DFT results

Compound & System & Method & Remark & Lower bound on log₁₀(r_TiN(100)/r_Al$_2$O$_3$) at 150 °C & Lower bound on log₁₀(r_TiN(100)/r_Al$_2$O$_3$) at 250 °C & Lower bound on log₁₀(r_TiN(100)/r_Al$_2$O$_3$) at 350 °C & Upper limit of log10 of the uptake rate on TiN(100) over that on Al$_2$O$_3$ at 150 °C & Upper limit of log10 of the uptake rate on TiN(100) over that on Al$_2$O$_3$ at 250 °C & Upper limit of log10 of the uptake rate on TiN(100) over that on Al$_2$O$_3$ at 350 °C \\
\hline
TiN(100) (bare) versus OH-terminated a-Al$_2$O$_3$ at 7.2 per nm² & initial uptake of bis(tert-butylimido)bis(dimethylamido)molybdenum after the inhibitor 3-hexyne (100 Pa; a layer with a one-molecule gap in each cell wherever it stays), precursor at 10 Pa & transition-state theory on r2SCAN+rVV10 (no better than guessing on published processes) & this method missed its lab check on sticking probabilities; first steps on ideal surfaces, not a film's selectivity; one patch of a glass that a learned potential made; the limits are for a further step that takes 1 s or no time; the slab has a lower form; this approach missed its lab check on selectivity; uptake on TiN(100) is rough & -18.6 & -19.4 & -19.4 & -16.3 & -15.4 & -14.1 \\